trigonal SnCdMgF6 (P312) by DFT-r2SCAN => DOS effective mass md* of the conduction band 0.66 m_e, conduction band effective density of states Nc at 300 K 1.3e+19 cm^-3, energy separation to the next conduction band 2.28 eV, effective mass of holes 1.4 m_e, hole DOS effective mass 2.2 m_e, effective DOS Nv (T = 300 K) 8e+19 cm^-3